{"compound": "Hf2SiGeO8", "space_group": "No. 13", "system": "(2,2) superlattice", "method": "HSE06", "Si–neighbour distance averaged over the 4 closest atoms [Å]": 1.629, "Ge–neighbour distance averaged over the 4 closest atoms [Å]": 1.729}